At the DD-RSH-CAM level, interstitial Ru in AlSb [F-43m] shows a shortest Ru–Al bond length, q = +1 of 2.62 Å, a shortest Ru–Al bond length, q = 0 of 2.61 Å and a shortest Ru–Al bond length, q = -2 of 2.39 Å.

At the DD-RSH-CAM level, an interstitial Ru atom in zinc blende AlP shows a shortest Ru–Al bond length, q = +2 of 2.53 Å, a shortest Ru–Al bond length, q = +1 of 2.49 Å and a shortest Ru–Al bond length, q = 0 of 2.46 Å.